According to GGA-PBEsol, a Zr$_{6}$InC(11$\bar{2}$0) slab (space group R$\bar{3}$) (12.8 Å thin film) has a work function of 3.51 eV.

According to AM05, a neutral vacant Sb site (VSb) (next to 4 Ga) in InGa$_{4}$AlSb$_{6}$ (space group P2) (cell size N$_{atoms}$ = 24) (remark: doubtful) has a net spin moment of the cell of 0.000 μB and a largest spin moment on one atom of 0.000 μB.

At the PET-MAD-S 1.6 (machine-learned potential) level, Ba$_{4}$NaAgLi$_{2}$Te$_{4}$F$_{4}$ (space group I$\bar{4}$2m) shows an energy of formation of -2.50 eV/atom.

According to r²SCAN, an ordered Mg$_{0.4}$Zn$_{0.6}$S$_{0.8}$Se$_{0.2}$(010) slab (space group Imm2) (7.8 Å thin film) has a surface energy of 0.56 J/m2.

According to BLYP, a neutral native N interstitial (N$_{\mathrm{i}}$) in Ga$_{2}$Al$_{4}$N$_{5}$P (space group P3m1) (cell size N$_{atoms}$ = 36) has a density of states within about 0.4 eV of the Fermi level of 0.082 states/eV per atom.

According to HSEsol, a Ti$_{5}$Se$_{4}$(001) slab (space group I4/m) (3.4 Å thin film) has an ionization energy of 3.74 eV.

At the MS-PBEl level, a nanosheet of MoReSe$_{4}$ (space group Pmmn) (4-layer stack) shows a density of states within about 0.2 eV of the Fermi level of 0.460 states/eV per atom.

According to r²SCAN, a ScTiO(110) slab (space group P4/nmm) (6.6 Å thin film) has a surface energy of 1.52 J/m2.

At the SevenNet-l3i5 (machine-learned potential) level, Mg3La3Pd2In (space group P-62m) shows a shear modulus (Hill average) of 12.78 GPa, a Young's modulus (Hill average) of 35.56 GPa, an elastic constant C11 of 67.71 GPa, an elastic constant C12 of 42.93 GPa, an elastic constant C13 of 49.67 GPa and an elastic constant C33 of 70.87 GPa.

At the PET-OMAD-S (machine-learned potential) level, Ta$_{2}$W$_{4}$GaB$_{7}$ (space group C2) shows a volume of 10.5 Å³/atom.

At the PET-OMat-S (machine-learned potential) level, a HfVAu$_{4}$(101) slab (space group P4/mmm) (9.6 Å thin film) shows a surface energy of 1.63 J/m2.

At the GGA-PBEsol level, a L12 TmAl$_{3}$(111) slab (4.8 Å thin film) shows a density of states within about 0.2 eV of the Fermi level of 2.769 states/eV per atom, a spin polarisation near the Fermi level of -68.97 % and a largest spin moment on one atom of 1.236 μB.

According to r²SCAN, Hf$_{6}$VC$_{7}$ (space group C2/m) has a lattice constant a of 5.613 Å, a lattice constant b of 3.241 Å and a lattice constant c of 18.52 Å.

At the GGA-PBEsol level, Mg$_{3}$Sc$_{4}$Rh (space group P4/mmm) (remark: without LO-TO splitting) shows a top optical phonon of 270 cm-1.

According to mBEEF, a La$_{8}$AuZn$_{2}$(110) slab (space group C2/m) (10.0 Å thin film) has a work function of 2.80 eV.

At the HSE level, Al substituting for Be in BeTl2GeTe4 (space group I-42m) (1 in 4) shows a calculated widest gap near the Fermi level of 0.910 eV and a calculated gap between filled and empty levels of 0.000 eV.

According to r²SCAN, Al4P3N (space group Pm-3m) has a density of states within about 0.4 eV of the Fermi level of 0.213 states/eV per atom.

According to GGA-PBEsol, the (100) surface of VPt2Pd6 (space group Fmmm) (7.7 Å film) has a surface energy of 2.17 J/m2.

At the PET-MAD-S 1.6 (machine-learned potential) level, InGa3AlP5 (space group Imm2) shows a volume of 21.3 Å³/atom.

At the r²SCAN level, substitutional Zn on the Cu site (ZnCu) in Cu$_{2}$HgSnS$_{2}$Te$_{2}$ (space group C2) (1/8 substitution) shows a substitution energy of -0.20 eV.

According to r²SCAN+rVV10, a nanosheet of ordered MoS$_{1.5}$Te$_{0.5}$ (space group Pmc2$_{1}$) (2-layer stack) has a mean distance to the nearest neighbour of 2.452 Å, a height between the outermost atoms of 10.11 Å and a mean spacing of the layers of 6.622 Å.

According to HSE12s, the (11-20) surface of NiAgAl3 (space group R3m) (8.5 Å film) has a density of states within about 0.2 eV of the Fermi level of 0.346 states/eV per atom.

According to r²SCAN+D3(BJ), a neutral F interstitial in Cd2Sn3ZnO6 (space group Cm) (24-atom cell, from the pure elements) has a defect formation energy of -3.15 eV.

At the GGA-PBEsol level, half-Heusler ErAuPb shows a lattice constant a of 6.778 Å. Experimentally, ErAuPb (F-43m) has a = 6.694 Å (MgAgAs type, X-ray powder diffraction).